Simulation summary

| crystal | symmetry | functional | remark | highest zone-center phonon frequency [cm⁻¹] |
|---|---|---|---|---|
| PdTi2Si2 | P4/mbm, no. 127 | DFT (PBEsol) | without LO-TO splitting | 476 |
| Co3Ti4 | P63/m, no. 176 | SevenNet-0 (machine-learned potential) | without LO-TO splitting | 265 |
| In2Ga3Sb5 | I-4m2 | PET-MAD-S 1.6 (machine-learned potential) | without LO-TO splitting | 216 |
| GaHg2CsTe4 | I222, no. 23 | PET-OMat-S (machine-learned potential) | without LO-TO splitting | 195 |